Computed values

| crystal | space group | case | functional | remark | result |
|---|---|---|---|---|---|
| the gas-phase oxygen transfer Ir(acac)(CO) + N2O → IrO(acac)(CO) + N2 | - | acac: acetylacetonate | ωB97X-D3(BJ) | - | activation entropy at 298 K and 1 bar (from separated reactants, triplet path) -146.5 J/(mol K); zero-point contribution to the activation enthalpy (from separated reactants, triplet path) -4.3 kJ/mol |
| fivefold site of ScF3(100) | - | reaction Sc(py)* + pyridine(g) → Sc(py)2* (py = pyridine) at a top Sc atom (originally bonded to 5 F), surface unit cell of 1.62 nm² | r2SCAN+rVV10 | not checked against measurements; a state may be metastable | reaction energy of the ligand's uptake -0.45 eV |
| stepped Si(001)-2x1:H surface, SB steps, rebonded edge structure | - | reaction PH3(g) + H* → PH2* + H2(g) (exchange with a surface group; the two bonds swap partners) at a surface Si atom that is rebonded to a step, surface cell area 4.73 nm² | transition-state theory on RPBE//r2SCAN+rVV10 | not checked against measurements | log10 of the rate of crossing the barrier in s⁻¹ (from the gas at 1 Torr, per free site, 400 °C) -14.0; log10 of the rate of crossing the barrier in s⁻¹ (from the gas at 1 Torr, per free site, 600 °C) -10.0; log10 of the rate of crossing the barrier in s⁻¹ (from the gas at 1 Torr, per free site, 800 °C) -7.5; log10 of the rate of crossing the barrier in s⁻¹ (from the gas at 1 Torr, per free site, 1000 °C) -5.7 |
| β-Si3N4 | - | O_i-Al_Si associate, defect charge 0, electron spin 1/2, point symmetry ~C1 | HSE06 | - | net spin on all the Al atoms 0.00 electrons; net spin on all the N atoms 0.52 electrons; net spin on all the O atoms 0.47 electrons; net spin on all the Si atoms 0.02 electrons |
| intermediate of the gas-phase ligand exchange RuCp2 + AlCl3 → RuCpCl + AlCpCl2 | - | total spin 0, having both the existing and the new bonds | r2SCAN-D4//ωB97X-D3(BJ) | not checked against measurements | enthalpy at 298 K relative to the separated reactants 60.6 kJ/mol |
| clean GaN(10-10) surface with an adsorbed Ag_5 cluster | - | minimum-energy configuration found, non-reacted with the surface | r2SCAN+rVV10 | this method missed its lab check | binding energy per atom against isolated adatoms (positive if bound) 0.72 eV; energy to detach one atom as an isolated adatom 1.01 eV; energy per atom relative to the bulk metal 0.75 eV; binding energy per atom against free atoms (positive if bound) 2.42 eV; energy to split into adsorbed clusters of 3 and 2 atoms 0.84 eV |
| oxygen-vacancy–nitrogen complex near the interface of an amorphous Al2O3 film on amorphous InGaZnO4 | - | 5.1 angstroms inside the Al2O3 (amorphous) from interface 1 | HISS | one site in one model; not checked against measurements | binding energy (positive if bound) relative to a free N atom (charge +1 before and after) 4.27 eV; binding energy (positive if bound) relative to a free N atom (charge 0 before and after) 6.22 eV |
| unsupported (001) thin film of brookite-phase TiO2 with 6 cation layers | - | planes indexed using lattice constants 9.2, 5.4, 5.1 Å, after adsorption of 7 H2O on each face of the 50 Å² cell | one-shot HSE06 on r2SCAN+rVV10 orbitals and geometries | not checked against measurements; some molecules are loosely bound and turn easily; sensitive to the arrangement of H | change in ionisation energy from the bare film (from the bulk band edge, mean of both faces) -0.62 eV |
| decomposition of surface-bound CH3CHCH to surface-bound CH2CHCH and hydrogen adatom on Cu(111) | - | - | rev-vdW-DF2 | - | C-H distance in the transition state (breaking bond) 1.72 Å; magnitude of the transition state's imaginary frequency (rigid slab) 920 cm-1; net Bader charge on the adsorbate in the transition state -0.55 e; zero-point correction to the forward barrier -0.19 eV |
| the gas-phase dissociative ionization e⁻ + Au(PF3) → Au⁺ + PF3 + 2 e⁻ | - | - | ωB97M-V//ωB97X-D3(BJ) | not checked against measurements; unsure, as CCSD(T) disagrees | thermochemical threshold energy at 0 K 9.53 eV |
| Sb in place of one Al atom in the top plane of the Al/Co-terminated CoAl(110) surface | - | - | rev-vdW-DF2 | - | height of Sb above the clean surface's top atoms 0.43 Å; displacement of Sb from the lattice site 0.43 Å; distance from Sb to the nearest Co 2.53 Å; distance from Sb to the nearest Al 2.92 Å; Bader charge of Sb -0.02 e; largest displacement of a host atom 0.06 Å |
| the reaction Ru(C6H6)(tmm)* → Ru(CH2C(CH)CH2)(C6H6)* + H* on Ru(0001) precovered with 12.6 O per nm² | - | 1.59 nm² cell, tmm: trimethylenemethane | optB88-vdW//rev-vdW-DF2 | the same calculation in rev-vdW-DF2 missed its lab check on clean surfaces' barriers; the barrier may be too low, as DFT didn't follow the whole path; any barrier to entering the layer is left out | energy of the transition state relative to the gas-phase reactant 0.07 eV |
| methyl-functionalized amorphous SiO2 (model of SiOCH) with 2.8 Si-CH3/nm² and 1.4 OH/nm² | - | reaction O-H* + Hf(NMe2)4 → O-Hf(NMe2)3* + HNMe2 (Hf(NMe2)4 = tetrakis(dimethylamido)hafnium) at a full inhibitor layer of bis(dimethylamino)dimethylsilane (bound by SiMe2(NMe2)2 + H* → SiC4H12N* + C2H7N; 0.7 per nm²), 1.45 nm² surface unit cell | r2SCAN+rVV10 | not checked against measurements; one patch of a glass that a learned potential made; the slab may have a lower form; the top may be a constrained point on the way into the layer | transition-state energy (relative to the separated reactants) -0.31 eV |
| bare RuAl(110) | - | S atom (in C4H9S; bonded to C, and to 2 Ru of the surface) of reacted BuSH (split into C4H9S (on Ru) and H (on Ru)), coverage 1.00 per nm² | PBEsol ΔSCF on r2SCAN+rVV10 geometries | its lab check passed, but had no case like this; other products may be lower | core-level S 2p3/2 binding energy (from the Fermi level, calibrated to one measured line) 162.39 eV |
| gas-phase reaction W(CH3)6 → W(CH2)(CH3)4 + CH4 | - | - | rev-vdW-DF2//PBE0-D3(BJ) | the same calculation in ωB97M-V missed its lab check on main-group barriers | activation enthalpy at 298 K (one step) 124.0 kJ/mol |
| vapor-phase conversion of SiHCl3 and Si2H6 into SiH2Cl2 and SiH3SiH2Cl by exchange of ligands | - | - | transition-state theory with Eckart tunneling on PW6B95-D3(BJ)//ωB97X-D3(BJ) | not checked against measurements | log10 of the rate constant in cm³ molecule⁻¹ s⁻¹ (100 °C, high-pressure limit) -37.7; log10 of the rate constant in cm³ molecule⁻¹ s⁻¹ (200 °C, high-pressure limit) -32.7; log10 of the rate constant in cm³ molecule⁻¹ s⁻¹ (300 °C, high-pressure limit) -29.4; log10 of the rate constant in cm³ molecule⁻¹ s⁻¹ (400 °C, high-pressure limit) -27.0 |
| amorphous InGaZnO4 of low density (5.24 g/cm³) | - | O atom (bonded to 2 In and 2 Zn; 3.75 Å from the defect) at an O vacancy (charge 0; the missing O was bonded to 1 In, 1 Ga and 2 Zn; nearest metals Ga at 1.5 Å, In at 1.9 Å, Zn at 2.4 Å, Zn at 2.5 Å and Zn at 3.6 Å) | r2SCAN | not checked against measurements; a learned potential made the glass; with the core hole its sign may differ | initial-state O 1s binding-energy shift (relative to its element's mean in the defect-free film) 0.14 eV; initial-state O 1s binding-energy shift (relative to the same atom without the defect) 0.02 eV |
| AlN | P63mc, No. 186 | B4 structure, fully relaxed (pure) shear in the (11-22)[-1-123] system | r2SCAN | - | shortest Al-N distance (among the unstrained crystal's neighbours, at the highest stress) 1.85 Å; longest Al-N distance (among the unstrained crystal's neighbours, at the highest stress) 1.96 Å |
| amorphous In-Ga oxide (In:Ga = 1:2) | - | Ga atom (bonded to 6 O at 1.90 to 2.33 Å), defect-free, quenched sample 2 | r2SCAN | such values missed their lab check; a learned potential made the glass | quadrupole coupling C_Q of ⁷¹Ga 30.6 MHz; field-gradient asymmetry η 0.23 |
| proton bound to O at the 180° domain wall on (100) in tetragonal BaTiO3 | - | a and b locked to those of SrTiO3, defect with q = +1 at (0.5, 0, 0.5) (non-polar parent cell, fractional), A_wall = 65 Å² per defect, flat-wall switching path | LDA on r2SCAN+rVV10 geometries | not checked against measurements; may not be converged with the cell's length | barrier for the same area of wall without the defect 0.350 eV |
| 3C-SiC | - | C_i center, 3C polytype, charge 0, spin 1, about D2d symmetry, nucleus: Si with 4 C at 1.88 to 1.90 Å, 3.05 Å from the atom with the most spin, mean of 4 alike | HSE06 | the isotropic part lacks core polarization | isotropic ²⁹Si hyperfine coupling a -4.00 MHz; axial ²⁹Si hyperfine coupling b (A∥ = a + 2b) -0.39 MHz |
| fluorinated beta-Ga2O3(010), 11.6 F/nm² | - | reaction Ga* + F* + Htfac(g) → Ga(tfac)* + HF(g) (tfac = trifluoroacetylacetonate) at a top Ga atom (originally bonded to 3 F and 2 O), surface unit cell of 1.37 nm² | ωB97M-V//r2SCAN+rVV10 | not checked against measurements; a state may be metastable; the surface is metastable, as it has a lower form | reaction energy of the ligand's uptake -0.93 eV |
| Σ7 (321)[-111] symmetric tilt grain boundary in fcc Al | - | - | r2SCAN | not checked against measurements | work of separation 1.57 J/m² |
| a-In-Zn-O (cation ratio In:Zn = 1:3) | - | H atom (neighbours Zn at 1.63 Å (which has 3 O), Zn at 1.70 Å (3 O); nearest O at 2.42 and 2.44 Å) at interstitial H (charge 0; as H on metal; nearest metals Zn at 1.6 Å, Zn at 1.7 Å, Zn at 2.8 Å, In at 2.9 Å and Zn at 3.4 Å) | r2SCAN | a learned potential made the glass; the structure isn't a minimum in HSE06; this form is never the stable one in HSE06 | isotropic ¹H hyperfine coupling 311 MHz; principal ¹H hyperfine value (smallest in size) 309 MHz; principal ¹H hyperfine value (middle in size) 310 MHz; principal ¹H hyperfine value (largest in size) 313 MHz |